A Ga atom (bonded to 5 O; 3.64 Å from the defect) at an O vacancy (charge 0; the missing O was bonded to 1 Ga and 2 Zn; nearest metals Ga at 1.5 Å, Zn at 1.5 Å, Zn at 2.1 Å, Ga at 3.2 Å and Zn at 3.4 Å) in amorphous Ga-Zn oxide (Ga:Zn = 1:2) was studied in r²SCAN (remark: not checked against measurements; a learned potential made the glass; with the core hole its sign may differ), where its initial-state ΔBE(Ga 1s) vs. the Ga mean in the defect-free film equals 0.08 eV and its initial-state Ga 1s core-level binding energy shift relative to the same atom in the defect-free structure equals 0.11 eV. A Ga atom (bonded to 4 O; 2.48 Å from the defect) at interstitial H (charge +1; as a hydroxyl; nearest metals Ga at 2.3 Å, Ga at 2.5 Å, Zn at 2.6 Å, Ga at 2.6 Å and Zn at 3.1 Å) in amorphous Ga-Zn oxide (Ga:Zn = 5:1) was studied in r²SCAN (remark: not checked against measurements; a learned potential made the glass; without the cell's charged background, about 0.2 eV higher per unit of positive charge; with the core hole its sign may differ), where its initial-state ΔBE(Ga 1s) vs. the Ga mean in the defect-free film equals 0.01 eV and its initial-state Ga 1s core-level binding energy shift relative to the same atom in the defect-free structure equals 0.11 eV. Within r²SCAN, a Ga atom (bonded to 4 O; 3.37 Å from the defect) at an O vacancy (charge +2; the missing O was bonded to 3 Ga; nearest metals Ga at 2.4 Å, Ga at 2.8 Å, Ga at 2.9 Å, Ga at 3.2 Å and Ga at 3.3 Å) in amorphous In-Ga-Zn-O (In:Ga:Zn = 1:4:1) (remark: not checked against measurements; a learned potential made the glass; includes a lasting rearrangement of the glass; without the cell's charged background, about 0.2 eV higher per unit of positive charge; with the core hole its sign may differ) is found to have an initial-state ΔBE(Ga 1s) vs. the Ga mean in the defect-free film of -0.24 eV and an initial-state Ga 1s core-level binding energy shift relative to the same atom in the defect-free structure of -0.09 eV. Within r²SCAN, a Ga atom (bonded to 5 O; 3.65 Å from the defect) at interstitial H (charge +1; as a hydroxyl; nearest metals Ga at 2.4 Å, In at 2.8 Å, Ga at 2.8 Å, In at 3.0 Å and Ga at 3.1 Å) in amorphous In-Ga oxide (In:Ga = 1:2) (remark: not checked against measurements; a learned potential made the glass; without the cell's charged background, about 0.2 eV higher per unit of positive charge; with the core hole its sign may differ) is found to have an initial-state ΔBE(Ga 1s) vs. the Ga mean in the defect-free film of -0.43 eV and an initial-state Ga 1s core-level binding energy shift relative to the same atom in the defect-free structure of 0.02 eV. Within r²SCAN, a Ga atom (bonded to 5 O; 3.29 Å from the defect) at an O vacancy holding two H (charge 0; as two H on metals; the missing O was bonded to 3 In and 1 Ga; nearest metals In at 2.1 Å, Ga at 2.2 Å, In at 2.4 Å, In at 2.4 Å and Ga at 3.7 Å) in amorphous In-Ga-Zn oxide (In:Ga:Zn = 3:2:1) (remark: not checked against measurements; a learned potential made the glass; with the core hole its sign may differ) is found to have an initial-state ΔBE(Ga 1s) vs. the Ga mean in the defect-free film of -0.16 eV and an initial-state Ga 1s core-level binding energy shift relative to the same atom in the defect-free structure of -0.21 eV. A Ga atom (bonded to 4 O; 3.64 Å from the defect) at interstitial H (charge +1; as a hydroxyl; nearest metals Ga at 2.4 Å, Zn at 2.5 Å, Ga at 2.6 Å, Ga at 3.0 Å and Ga at 3.1 Å) in amorphous Ga-Zn mixed oxide with a molar Ga-to-Zn ratio of 2:1 was studied in r²SCAN (remark: not checked against measurements; a learned potential made the glass; without the cell's charged background, about 0.2 eV higher per unit of positive charge; with the core hole its sign may differ), where its initial-state ΔBE(Ga 1s) vs. the Ga mean in the defect-free film equals -0.05 eV and its initial-state Ga 1s core-level binding energy shift relative to the same atom in the defect-free structure equals 0.10 eV. A Ga atom (with a share of the trapped electrons; neighbours O at 1.89, 1.89 and 1.93 Å; nearest metal Ga at 2.45 Å; 4.5 Å from the defect) at interstitial H (charge -1; as a hydroxyl; nearest metals Zn at 2.5 Å, In at 2.6 Å, In at 2.6 Å, Ga at 2.6 Å and In at 2.9 Å) in amorphous In-Ga-Zn-O (In:Ga:Zn = 3:1:1) was studied in r²SCAN (remark: not checked against measurements; a learned potential made the glass; metals trap two of the electrons, and in HSE06 such forms are almost never as stable as charge +1; includes a lasting rearrangement of the glass; without the cell's charged background, about 0.2 eV higher per unit of positive charge; with the core hole its sign may differ), where its initial-state ΔBE(Ga 1s) vs. the Ga mean in the defect-free film equals 0.04 eV and its initial-state Ga 1s core-level binding energy shift relative to the same atom in the defect-free structure equals 0.12 eV. A Ga atom (bonded to 5 O; 2.44 Å from the defect) at interstitial H (charge -1; as a hydroxyl; nearest metals Ga at 2.4 Å, Ga at 2.5 Å, Ga at 2.5 Å, Ga at 2.7 Å and Ga at 2.8 Å) in amorphous In-Ga mixed oxide with a molar In-to-Ga ratio of 1:5 was studied in r²SCAN (remark: not checked against measurements; a learned potential made the glass; metals trap two of the electrons, and in HSE06 such forms are almost never as stable as charge +1; without the cell's charged background, about 0.2 eV higher per unit of positive charge; with the core hole its sign may differ), where its initial-state ΔBE(Ga 1s) vs. the Ga mean in the defect-free film equals -0.12 eV and its initial-state Ga 1s core-level binding energy shift relative to the same atom in the defect-free structure equals 0.12 eV. Within r²SCAN, a Ga atom (bonded to 4 O; 3.04 Å from the defect) at an O vacancy with one H 2.3 Å away (charge -1; as H on metal; the missing O was bonded to 1 In and 2 Ga; the metals nearest to the vacant site are Ga at 1.7 Å, In at 1.7 Å, Ga at 2.2 Å, Zn at 3.2 Å and In at 3.2 Å) in amorphous In-Ga-Zn-O (In:Ga:Zn = 2:1:1) (remark: not checked against measurements; a learned potential made the glass; it may ionize in a larger cell; metals trap two of the electrons, and in HSE06 such forms are almost never as stable as charge +1; without the cell's charged background, about 0.2 eV higher per unit of positive charge; with the core hole its sign may differ) is found to have an initial-state ΔBE(Ga 1s) vs. the Ga mean in the defect-free film of 0.20 eV and an initial-state Ga 1s core-level binding energy shift relative to the same atom in the defect-free structure of 0.15 eV. A Ga atom (bonded to 5 O; to 4 O without the defect; 2.47 Å from the defect) at interstitial H (charge -1; as a hydroxyl; nearest metals In at 2.4 Å, Ga at 2.4 Å, Ga at 2.5 Å, Ga at 2.8 Å and Ga at 3.1 Å) in amorphous In-Ga mixed oxide with a molar In-to-Ga ratio of 1:1 was studied in r²SCAN (remark: not checked against measurements; a learned potential made the glass; it may ionize in a larger cell; metals trap two of the electrons, and in HSE06 such forms are almost never as stable as charge +1; without the cell's charged background, about 0.2 eV higher per unit of positive charge; with the core hole its sign may differ), where its initial-state ΔBE(Ga 1s) vs. the Ga mean in the defect-free film equals -0.09 eV and its initial-state Ga 1s core-level binding energy shift relative to the same atom in the defect-free structure equals -0.34 eV. A Ga atom (bonded to 4 O; 3.26 Å from the defect) at interstitial H (charge +1; as a hydroxyl; nearest metals Ga at 2.4 Å, Zn at 2.6 Å, Zn at 2.6 Å, Ga at 2.8 Å and Zn at 3.1 Å) in amorphous In-Ga-Zn oxide (In:Ga:Zn = 1:3:6) was studied in r²SCAN (remark: not checked against measurements; a learned potential made the glass; without the cell's charged background, about 0.2 eV higher per unit of positive charge; with the core hole its sign may differ), where its initial-state ΔBE(Ga 1s) vs. the Ga mean in the defect-free film equals 0.45 eV and its initial-state Ga 1s core-level binding energy shift relative to the same atom in the defect-free structure equals 0.02 eV. Within r²SCAN, a Ga atom (bonded to 4 O; 3.05 Å from the defect) at an O vacancy (charge +2; the missing O was bonded to 3 Ga; nearest metals Ga at 2.1 Å, Ga at 2.1 Å, Ga at 2.2 Å, Ga at 3.1 Å and Ga at 3.1 Å) in amorphous-phase Ga$_{2}$O$_{3}$ (remark: not checked against measurements; a learned potential made the glass; without the cell's charged background, about 0.2 eV higher per unit of positive charge; with the core hole its sign may differ) is found to have an initial-state ΔBE(Ga 1s) vs. the Ga mean in the defect-free film of -0.03 eV and an initial-state Ga 1s core-level binding energy shift relative to the same atom in the defect-free structure of 0.12 eV. Within r²SCAN, a Ga atom (bonded to 4 O; 3.63 Å from the defect) at an O vacancy (charge 0; the missing O was bonded to 2 In and 1 Zn; nearest metals In at 1.7 Å, In at 2.2 Å, Zn at 2.4 Å, In at 3.0 Å and In at 3.1 Å) in amorphous In-Ga-Zn-O (In:Ga:Zn = 2:1:3) (remark: not checked against measurements; a learned potential made the glass; with the core hole its sign may differ) is found to have an initial-state ΔBE(Ga 1s) vs. the Ga mean in the defect-free film of 0.21 eV and an initial-state Ga 1s core-level binding energy shift relative to the same atom in the defect-free structure of -0.08 eV. A Ga atom (neighbours O at 1.82, 1.83, 1.87 and 1.89 Å; nearest metal Zn at 2.63 Å) in amorphous Ga-Zn mixed oxide with a molar Ga-to-Zn ratio of 1:5 (quenched sample no. 5, free of defects) was studied in r²SCAN (remark: not checked against measurements; a learned potential made the glass), where its initial-state ΔBE(Ga 1s) vs. the Ga mean in the defect-free film equals 0.04 eV. A Ga atom (bonded to 5 O; 3.30 Å from the defect) at interstitial H (charge +1; as a hydroxyl; nearest metals Ga at 2.4 Å, Zn at 2.5 Å, In at 2.9 Å, Zn at 3.0 Å and Ga at 3.3 Å) in a-InGaZnO$_{4}$ cooled at a rate of 3 × 10¹² K/s was studied in r²SCAN (remark: not checked against measurements; a learned potential made the glass; without the cell's charged background, about 0.2 eV higher per unit of positive charge; with the core hole its sign may differ), where its initial-state ΔBE(Ga 1s) vs. the Ga mean in the defect-free film equals -0.21 eV and its initial-state Ga 1s core-level binding energy shift relative to the same atom in the defect-free structure equals 0.05 eV. Within r²SCAN, a Ga atom (neighbours O at 1.81, 1.87, 1.87, 2.01 and 2.20 Å; nearest metal Zn at 2.82 Å) in amorphous In-Ga-Zn-O (In:Ga:Zn = 5:1:3) (quenched sample no. 6, free of defects) (remark: not checked against measurements; a learned potential made the glass) is found to have an initial-state ΔBE(Ga 1s) vs. the Ga mean in the defect-free film of -0.09 eV. A Ga atom (bonded to 4 O; 2.59 Å from the defect) at interstitial H (charge +1; as a hydroxyl; nearest metals Ga at 2.4 Å, Ga at 2.6 Å, In at 2.7 Å, Ga at 2.8 Å and Ga at 3.0 Å) in amorphous In-Ga-Zn-O (In:Ga:Zn = 2:3:1) was studied in r²SCAN (remark: not checked against measurements; a learned potential made the glass; without the cell's charged background, about 0.2 eV higher per unit of positive charge; with the core hole its sign may differ), where its initial-state ΔBE(Ga 1s) vs. the Ga mean in the defect-free film equals 0.11 eV and its initial-state Ga 1s core-level binding energy shift relative to the same atom in the defect-free structure equals 0.03 eV. A Ga atom (bonded to 4 O; 3.69 Å from the defect) at interstitial H (charge +1; as a hydroxyl; nearest metals Ga at 2.4 Å, Zn at 2.4 Å, Ga at 2.9 Å, Zn at 3.0 Å and In at 3.3 Å) in amorphous In-Ga-Zn oxide (In:Ga:Zn = 2:1:2) was studied in r²SCAN (remark: not checked against measurements; a learned potential made the glass; without the cell's charged background, about 0.2 eV higher per unit of positive charge; with the core hole its sign may differ), where its initial-state ΔBE(Ga 1s) vs. the Ga mean in the defect-free film equals -0.13 eV and its initial-state Ga 1s core-level binding energy shift relative to the same atom in the defect-free structure equals -0.01 eV. A Ga atom (with a share of the trapped electrons; neighbours O at 1.85, 1.87 and 1.94 Å; nearest metal Ga at 2.59 Å; 3.73 Å from the defect) at interstitial H (charge -1; as a hydroxyl; nearest metals Zn at 2.2 Å, Zn at 2.4 Å, Ga at 2.5 Å, Ga at 3.0 Å and Ga at 3.0 Å) in amorphous Ga-Zn mixed oxide with a molar Ga-to-Zn ratio of 1:1 was studied in r²SCAN (remark: not checked against measurements; a learned potential made the glass; metals trap two of the electrons; includes a lasting rearrangement of the glass; without the cell's charged background, about 0.2 eV higher per unit of positive charge; with the core hole its sign may differ), where its initial-state ΔBE(Ga 1s) vs. the Ga mean in the defect-free film equals 0.16 eV and its initial-state Ga 1s core-level binding energy shift relative to the same atom in the defect-free structure equals 0.36 eV. A Ga atom (neighbours O at 1.83, 1.83 and 1.94 Å; H at 1.55 Å; nearest metal Zn at 2.78 Å; 1.55 Å from the defect) at interstitial H (charge -1; as H on metal; nearest metals Ga at 1.6 Å, Zn at 2.3 Å, Zn at 2.4 Å, Ga at 2.7 Å and Zn at 3.1 Å) in amorphous In-Ga-Zn oxide (In:Ga:Zn = 1:3:2) was studied in r²SCAN (remark: not checked against measurements; a learned potential made the glass; usually not the lowest form at this charge; without the cell's charged background, about 0.2 eV higher per unit of positive charge; with the core hole its sign may differ), where its initial-state ΔBE(Ga 1s) vs. the Ga mean in the defect-free film equals 0.07 eV and its initial-state Ga 1s core-level binding energy shift relative to the same atom in the defect-free structure equals -0.15 eV. A Ga atom (bonded to 4 O; 3.84 Å from the defect) at an O vacancy with one H 3.6 Å away (charge -1; as H on metal; the missing O was bonded to 2 In and 2 Zn; the metals nearest to the vacant site are In at 1.8 Å, In at 2.1 Å, Zn at 2.3 Å, Zn at 2.4 Å and In at 3.5 Å) in amorphous In-Ga-Zn-O (In:Ga:Zn = 1:1:4) was studied in r²SCAN (remark: not checked against measurements; a learned potential made the glass; it may ionize in a larger cell; metals trap two of the electrons, and in HSE06 such forms are almost never as stable as charge +1; without the cell's charged background, about 0.2 eV higher per unit of positive charge; with the core hole its sign may differ), where its initial-state ΔBE(Ga 1s) vs. the Ga mean in the defect-free film equals 0.20 eV and its initial-state Ga 1s core-level binding energy shift relative to the same atom in the defect-free structure equals 0.26 eV. A Ga atom (neighbours O at 1.84, 1.88, 1.98 and 2.04 Å; H at 1.77 Å; nearest metal In at 3.30 Å; 1.77 Å from the defect) at an O vacancy holding one H (charge +1; as H on metal; the missing O was bonded to 1 In and 2 Ga; nearest metals Ga at 1.8 Å, Ga at 2.0 Å, In at 2.6 Å, In at 3.3 Å and In at 3.3 Å) in amorphous In-Ga mixed oxide with a molar In-to-Ga ratio of 2:1 was studied in r²SCAN (remark: not checked against measurements; a learned potential made the glass; without the cell's charged background, about 0.2 eV higher per unit of positive charge; with the core hole its sign may differ), where its initial-state ΔBE(Ga 1s) vs. the Ga mean in the defect-free film equals 0.53 eV and its initial-state Ga 1s core-level binding energy shift relative to the same atom in the defect-free structure equals 0.41 eV. Within r²SCAN, a Ga atom (bonded to 4 O; 3.89 Å from the defect) at interstitial H (charge -1; as H on metal; nearest metals Ga at 1.6 Å, In at 2.1 Å, Zn at 2.9 Å, Zn at 3.4 Å and Zn at 3.4 Å) in amorphous In-Ga-Zn-O (In:Ga:Zn = 1:2:1) (remark: not checked against measurements; a learned potential made the glass; usually not the lowest form at this charge; includes a lasting rearrangement of the glass; without the cell's charged background, about 0.2 eV higher per unit of positive charge; with the core hole its sign may differ) is found to have an initial-state ΔBE(Ga 1s) vs. the Ga mean in the defect-free film of -0.17 eV and an initial-state Ga 1s core-level binding energy shift relative to the same atom in the defect-free structure of -0.09 eV. Within r²SCAN, a Ga atom (bonded to 4 O; 2.46 Å from the defect) at interstitial H (charge -1; as a hydroxyl; nearest metals In at 2.4 Å, Ga at 2.5 Å, In at 2.5 Å, In at 2.6 Å and Zn at 2.7 Å) in amorphous In-Ga-Zn-O (In:Ga:Zn = 4:1:1) (remark: not checked against measurements; a learned potential made the glass; it may ionize in a larger cell; metals trap two of the electrons, and in HSE06 such forms are almost never as stable as charge +1; includes a lasting rearrangement of the glass; without the cell's charged background, about 0.2 eV higher per unit of positive charge; with the core hole its sign may differ) is found to have an initial-state ΔBE(Ga 1s) vs. the Ga mean in the defect-free film of -0.10 eV and an initial-state Ga 1s core-level binding energy shift relative to the same atom in the defect-free structure of 0.11 eV.